Simulation summary

Calculations on orthorhombic Mg<sub>2</sub>Zr<sub>6</sub>N<sub>9</sub> in No. 36 with r²SCAN yield a net magnetic moment μ of 0.00 μB/atom.

With r²SCAN, we obtain for hexagonal TiTaN<sub>2</sub> in No. 187 a net magnetic moment μ of 0.23 μB/atom.

With PBEsol, we obtain for tetragonal BeGa<sub>2</sub>SiN<sub>4</sub> in No. 82 a net magnetic moment μ of 0.00 μB/atom.

Calculations on trigonal Ta<sub>2</sub>CSe in No. 156 with r²SCAN yield a net magnetic moment μ of 0.00 μB/atom.

With r2SCAN+U, we obtain for rhombohedral CaFeGeSb<sub>2</sub>(PO<sub>4</sub>)<sub>6</sub> in No. 146 (remark: the magnetic order is undecided) a net magnetic moment μ of 0.11 μB/atom.

Calculations on rhombohedral Cs<sub>2</sub>InGaF<sub>6</sub> in No. 166 with r2SCAN+rVV10 yield a net magnetic moment μ of 0.00 μB/atom.

With HSE06, we obtain for Ba2Ge5Si3O18 in P-6 a net magnetic moment μ of 0.00 μB/atom.

Calculations on rhombohedral Mg<sub>2</sub>Pd<sub>4</sub>InSn in No. 166 with r²SCAN yield a net magnetic moment μ of 0.00 μB/atom.

Calculations on NbSbO4 in Cc with r²SCAN yield a net magnetic moment μ of 0.00 μB/atom.

With r²SCAN, we obtain for orthorhombic LiMg<sub>2</sub>AlO<sub>4</sub> in No. 65 a net magnetic moment μ of 0.00 μB/atom.

With r²SCAN, we obtain for orthorhombic Li<sub>2</sub>BeO<sub>2</sub> in No. 33 a net magnetic moment μ of 0.00 μB/atom.

With r2SCAN+rVV10, we obtain for LiAl6Sb6Br in Pmn21 a net magnetic moment μ of 0.00 μB/atom.

Calculations on Mg3WN4 in I-42m with HSE06 yield a net magnetic moment μ of 0.00 μB/atom.

With r2SCAN+rVV10, we obtain for Na2Sr4Zn5Si5 in R3m a net magnetic moment μ of 0.00 μB/atom.

With r²SCAN, we obtain for tetragonal SrTi<sub>3</sub>O<sub>7</sub> in No. 119 a net magnetic moment μ of 0.00 μB/atom.

Calculations on tetragonal CoNi<sub>7</sub>Pt<sub>13</sub>Cu<sub>4</sub>Au<sub>3</sub> in No. 99 with r²SCAN (remark: the magnetic order is undecided) yield a net magnetic moment μ of 0.47 μB/atom.

With r²SCAN, we obtain for trigonal Ti<sub>2</sub>HgN in No. 164 a net magnetic moment μ of 0.00 μB/atom.

Calculations on tetragonal BaLaCuO<sub>2</sub>(BO<sub>3</sub>) in No. 100 with r²SCAN yield a net magnetic moment μ of 0.00 μB/atom.

Calculations on Ag3CdO4 in P-43n with r²SCAN yield a net magnetic moment μ of 0.00 μB/atom.

Calculations on cubic NbOsSb in No. 216 with r²SCAN yield a net magnetic moment μ of 0.00 μB/atom.

Calculations on monoclinic CuNb<sub>3</sub>O<sub>8</sub> in No. 14 with r²SCAN yield a net magnetic moment μ of 0.00 μB/atom.

Calculations on Sr2HgBi in P4/mmm with r2SCAN+rVV10 yield a net magnetic moment μ of 0.00 μB/atom.

Calculations on trigonal GeSb<sub>4</sub>Te<sub>4</sub> in No. 164 with r2SCAN+rVV10 yield a net magnetic moment μ of 0.00 μB/atom.

With r2SCAN+rVV10, we obtain for monoclinic vanadyl arsenate in No. 9 a net magnetic moment μ of 0.00 μB/atom.

With r²SCAN, we obtain for Pd3Pt3Sn2Si in P-62m a net magnetic moment μ of 0.00 μB/atom.

With r²SCAN, we obtain for monoclinic CuGaAl<sub>2</sub>S<sub>5</sub> in No. 5 a net magnetic moment μ of 0.00 μB/atom.

With r²SCAN, we obtain for monoclinic MgCo<sub>8</sub>CdB<sub>8</sub> in No. 13 a net magnetic moment μ of 0.00 μB/atom.

With r2SCAN+rVV10, we obtain for tetragonal Hf<sub>6</sub>Ga<sub>3</sub>Ge<sub>6</sub>SiTe<sub>2</sub> in No. 119 a net magnetic moment μ of 0.00 μB/atom.

Calculations on cubic Cs<sub>2</sub>Sn<sub>2</sub>W<sub>3</sub>O<sub>12</sub> in No. 198 with r²SCAN yield a net magnetic moment μ of 0.00 μB/atom.

With r2SCAN+rVV10, we obtain for tetragonal CsHf<sub>6</sub>Te<sub>2</sub>Se<sub>2</sub> in No. 115 a net magnetic moment μ of 0.00 μB/atom.

Calculations on triclinic Zn<sub>4</sub>Ti<sub>3</sub>Ge<sub>3</sub>O<sub>16</sub> in No. 1 with r²SCAN yield a net magnetic moment μ of 0.00 μB/atom.

Calculations on MgAl2SiN4 in Pc with HSE06 yield a net magnetic moment μ of 0.00 μB/atom.